In3Al3N5P in P3m1, on the lattice of Ga3Al3N5P
functional: r²SCAN
near-Fermi-level density of states (DOS, window half-width ≈ 0.4 eV): 0.022 states/eV per atom

WHfSSe3 in P3m1, no. 156, lattice parameters set to WMoSSe3 values
functional: r²SCAN
near-Fermi-level density of states (DOS, window half-width ≈ 0.2 eV): 0.185 states/eV per atom

CdHgS2 in F-43m
functional: MACE-MPA-0+D3(BJ) (machine-learned potential)
ΔEf: -0.44 eV per atom

ordered Sn0.4Ge0.2Si0.4 in R3m, no. 160, (0001) in-plane biaxial strain of +2%
functional: PET-MAD-S 1.6 (machine-learned potential)
strain energy per atom: 7.585 meV per atom
mean in-plane stress σ∥ (positive = tensile): 2.264 GPa

TaSSe in P-6m2, no. 187
functional: DFT-LDA
near-Fermi-level density of states (DOS, window half-width ≈ 0.2 eV): 0.787 states/eV per atom

Pt3PdGe2Si2 in Pm, no. 6
functional: SevenNet-0 (machine-learned potential)
ΔEf: -0.59 eV per atom

zinc-blende YN
functional: GGA-PBE
compression modulus: 112 GPa

InBSCl4 in F-43m, no. 216
functional: GGA-PBE
minimum optical phonon frequency ω_min at the Γ point (imaginary modes negative): -78.68 cm^-1

FeCo2NiB4 in Pm, no. 6
functional: PET-OMat-S (machine-learned potential)
volume per atom: 7.8 Å³/atom

TiVMoN3 in P3m1, no. 156
functional: GGA-PBEsol
near-Fermi-level density of states (DOS, window half-width ≈ 0.2 eV): 0.504 states/eV per atom

GaAl3AsSb3 in Cm, +2% biaxial strain in the (100) plane
functional: HSE06@PBE
calculated smallest direct gap: 0.685 eV

Y3Sc2InN6 in P2/m, no. 10, +1.5% axial strain in the [100] direction
functional: GGA-PBEsol
maximum first-shell Sc–neighbour separation r_max: 2.394 Å
average lateral strain: -0.318 %